According to PBE, HgSiN2 (#156) (+1.2% biaxial strain in the (11-20) plane) has a cell parameter a of 3.155 Å, a c-axis length of 6.030 Å, a theoretical density of 8.295 g/cm3, a mean nearest-neighbor separation of 1.865 Å, a minimum first-shell coordination distance d_min of Si of 1.645 Å and a longest center-to-vertex distance in the Si coordination polyhedron of 1.645 Å.